Computed values

With HISS, we obtain for an O vacancy with added S near the interface of amorphous SiO2 on amorphous InGaZnO4 (6.4 Å into the amorphous InGaZnO4 from interface 1) (remark: one site in one model; one charge is only metastable; the glass itself may hold the carrier; includes a wider rearrangement of the stack; the same calculation in HSE06 missed its lab check) an E_t − E_v (+2/+1), a-InGaZnO4 of 3.60 eV.